Simulation summary

* gas-phase reaction Sb(vinyl)3 → SbH(vinyl)2 + C2H2: r2SCAN-D4//PBE0-D3(BJ) (remark: not checked against measurements) enthalpy change of the reaction at 298 K 168.4 kJ/mol
* gas-phase reaction Al(CH3)2Br → Al(CH3)Br + CH3: CCSD(T)//PBE0-D3(BJ) (remark: not checked against measurements) molar reaction enthalpy at 298 K 343.1 kJ/mol
* gas-phase reaction CF3CHCHC(CF3)O → CF2CHCHC(CF3)O + F: RPBE//PBE0-D3(BJ) (remark: not checked against measurements) molar reaction enthalpy at 298 K 391.2 kJ/mol
* gas-phase reaction Al(acac)Cl2 → Al(CH3C(O)CHC(CH2)O)Cl2 + H, acac: acetylacetonate: PBE0-D3(BJ) (remark: not checked against measurements) molar reaction enthalpy at 298 K 377.4 kJ/mol, reaction entropy at 298 K and 1 bar 117 J/(mol K)
* the gas-phase insertion ScCl3 + SiF2 → Sc(SiClF2)Cl2: PW6B95-D3(BJ)//ωB97X-D3(BJ) (remark: the same calculation in ωB97M-V missed its lab check on transition metals' reaction enthalpies; the bond is only partly broken in the product) ΔH of reaction at 298 K -75.1 kJ/mol
* abstraction SiHCl3(g) + NH2(g) → SiCl3(g) + NH3(g): PW6B95-D3(BJ)//ωB97X-D3(BJ) ΔH of reaction at 298 K -68.3 kJ/mol
* gas-phase reaction Ni(EtCp)2 → Ni(cyclo[C(CH2)CHCHCHCH])(EtCp) + CH3: rev-vdW-DF2//PBE0-D3(BJ) (remark: not checked against measurements) molar reaction enthalpy at 298 K 242.1 kJ/mol
* the gas-phase reaction V(NEt2)4 → VH(NEt2)3 + EtN=CHMe: ωB97M(2)//PBE0-D3(BJ) (remark: not checked against measurements) enthalpy change of the reaction at 298 K 177.3 kJ/mol
* gas-phase silylation Rh(acac)(cod) + Si2H6 → Rh(SiH3)(cod) + SiH3OC(CH3)(CHC(CH3)(O)), acac: acetylacetonate, cod: 1,5-cyclooctadiene: PW6B95-D3(BJ)//ωB97X-D3(BJ) (remark: not checked against measurements) ΔH of reaction at 298 K 95.8 kJ/mol
* gas-phase reaction Si(CH3)2(N(CH3)2)2 + SiCl(OSiH3)3 → SiCl(CH3)2(N(CH3)2) + Si(OSiH3)3(N(CH3)2), second reactant: a molecular model of a chloride; surface modeled: silica: r2SCAN-D4//ωB97X-D3(BJ) (remark: not checked against measurements) ΔH of reaction at 298 K -26.4 kJ/mol
* gas-phase conversion of SiH2Cl2 to SiHCl2N(CH3)2 via protonolysis by HN(CH3)2 with release of H2: PW6B95-D3(BJ)//ωB97X-D3(BJ) ΔH of reaction at 298 K -66.8 kJ/mol
* gas-phase reaction Ta(nPr)F4 → TaHF4 + propene: CCSD(T)//PBE0-D3(BJ) (remark: not checked against measurements) enthalpy change of the reaction at 298 K 129.5 kJ/mol
* gas-phase silylation reaction InCl3 + SiHCl3 → In(SiCl3)Cl2 + HCl: r2SCAN-D4//ωB97X-D3(BJ) (remark: not checked against measurements) ΔH of reaction at 298 K 67.1 kJ/mol
* gas-phase reaction SnCl3(O2CH) → SnHCl3 + CO2: ωB97M(2)//PBE0-D3(BJ) (remark: not checked against measurements) enthalpy change of the reaction at 298 K 17.4 kJ/mol
* the gas-phase ligand exchange WOCl4 + BH3 → WH(O)Cl3 + BH2Cl: ωB97M-V//ωB97X-D3(BJ) (remark: not checked against measurements) ΔH of reaction at 298 K -28.4 kJ/mol, Gibbs free energy of reaction at 100 °C and 1 bar -40.6 kJ/mol, Gibbs free energy of reaction at 200 °C and 1 bar -43.9 kJ/mol, Gibbs free energy of reaction at 300 °C and 1 bar -47.0 kJ/mol, Gibbs free energy of reaction at 400 °C and 1 bar -50.2 kJ/mol
* the gas-phase reaction Co(EtCp)2 + H2O → Co(EtCp)(OH) + EtCpH: r2SCAN-D4//PBE0-D3(BJ) (remark: not checked against measurements; a ground state's spin is unsure) enthalpy change of the reaction at 298 K 136.2 kJ/mol